Simulation summary

| Compound | Case | Theory | Remark | Result |
|---|---|---|---|---|
| a-Ga-Zn-O (cation ratio Ga:Zn = 2:1) | O atom (neighbours Ga at 1.83 Å (which has 4 O), Ga at 1.89 Å (5 O), Zn at 1.94 Å (4 O)), melt-quench model no. 6, without defects, 1 eV smearing, energy calibration from the experimental ZnO peak position | LAK with a full core hole on r2SCAN geometries | not checked against measurements; a learned potential made the glass | absorption cross-section at the only O K-edge peak 1.19 Mb |
| a-In-Zn-O (cation ratio In:Zn = 2:1) | O atom (neighbours Zn at 1.92 Å (which has 4 O), In at 2.07 Å (5 O), In at 2.10 Å (6 O), In at 2.42 Å (6 O); 1.86 Å from the defect) at an O vacancy (charge +2; the missing O was bonded to 3 In and 1 Zn; nearest metals Zn at 1.9 Å, In at 2.3 Å, In at 2.6 Å, In at 2.7 Å and In at 3.2 Å), convolved with a 1 eV broadening function, energies calibrated on the observed peak of ZnO | LAK with a full core hole on r2SCAN geometries | not checked against measurements; a learned potential made the glass | oxygen K-edge photoabsorption cross section at peak 1 of 3 1.16 Mb; absolute height of the 2nd of 3 peaks in the oxygen K-edge absorption spectrum 0.62 Mb; σ_abs at the 3rd of 3 O K-edge peaks 0.42 Mb |